{"compound": "gaseous MgH(OH)⁺", "system": "doublet, rearranged, cation of: hydrido(hydroxo)magnesium", "method": "ωB97X-D3(BJ)", "distance between the closest pair of magnesium and hydrogen atoms [Å]": 2.744, "distance between the magnesium and oxygen atoms [Å]": 2.055}